Simulation summary

We ran SCAN on WC-type VC and found that its near-Fermi-level density of states (DOS, window half-width ≈ 0.2 eV) is 0.349 states/eV per atom, its average vF is 3.785 10⁵ m/s, its spin polarization around the Fermi energy is 9.70 % and its maximum local spin moment is 0.793 μB.
We ran r2SCAN on anatase-type ZrO2 and found that its energy relative to the Pbcn phase is 6.59 meV atom⁻¹.
We ran PBEsol+DMFT on CrCo2Te4 (#12) (cell parameters taken from CrRh2Te4) and found that its maximum PM-phase persistent d-shell moment is 3.591 μB and its largest instantaneous d-shell magnetic moment is 3.797 μB.
We ran r2SCAN+rVV10 on MoB-type WB (+4.5% axial strain in the [100] direction) and found that its near-Fermi-level density of states (DOS, window half-width ≈ 0.2 eV) is 0.294 states/eV per atom, its elastic strain energy is 26.27 meV atom⁻¹ and its σ_uniaxial (tensile > 0) is 17.50 GPa.
We ran PBEsol on MgV2O5 (#63) (at 3 GPa) (remark: doubtful: the result may have an error that comes from the set-up or the analysis) and found that its maximum local spin moment is 0.670 μB.
When Ruddlesden-Popper Sr3Mn2O7 is calculated with PBE+U, the formation energy per atom is -2.6 eV per atom.
When NbW4Si3C8 (#156) is calculated with r2SCAN, the formation energy per atom is 0.3 eV per atom.
When HfZrSnO6 (#156) is calculated with r2SCAN+rVV10 (remark: doubtful: it includes the strain energy of another functional's geometry), the formation energy per atom is -3.2 eV per atom.